DFT results

When monoclinic K$_{2}$MnBr$_{6}$ [P2$_{1}$/c, monoclinic] is calculated with r2SCAN+U+rVV10, the average volume per atom is 29.2 Å^3/atom.